DFT results

HSE06 + transition-state theory with r2SCAN prefactors predicts that H interstitial in low-density amorphous InGaZnO4 (4.75 g/cm³) (structure 7, 168 atoms per cell) (remark: a learned potential made the glass; the activation energy is too high, to judge by measurements) has a log10(D [cm²/s]) (q = +1, T = 100 °C) of -22.6, a log10(D [cm²/s]) (q = +1, T = 200 °C) of -18.0, a log10(D [cm²/s]) (q = +1, T = 300 °C) of -15.0 and a log10(D [cm²/s]) (q = +1, T = 400 °C) of -12.9.